With r2SCAN+rVV10, we obtain for W2SSe3 (Pmm2) a volume per atom of 20.0 Å^3/atom.

With GW (G0W0@PBE), we obtain for Cu2Se (Pn-3m) a theoretical smallest direct gap of 2.263 eV. In the lab, Cu2Se (α, Fm-3m) shows a band gap of 1.25 eV.